First-principles data

- bulk GaN (P63mc) in which zirconium occupies 6.25% of the gallium positions (impurity density 2.7×10²¹ cm⁻³), neutral dopants on a regular lattice, r2SCAN cell of the dopant-free crystal, SOC off: DFT (r2SCAN) (remark: not checked against measurements; dopant states pin the Fermi level, so the carrier count is an estimate) mean position of the second-lowest minority-spin-channel Zr-d state in the conduction band with respect to the valence-band top 4.67 eV, E_bottom of the second-lowest minority-spin Zr d level in the CB measured from the VBM 4.09 eV, upper limit of the second-lowest minority-spin zirconium d level inside the conduction band, above the VBM 5.57 eV, filling of the second-lowest minority-spin Zr d level in the conduction band 0.0 %, localisation on Zr of the next-to-lowest minority-spin Zr d level in the conduction band 49 %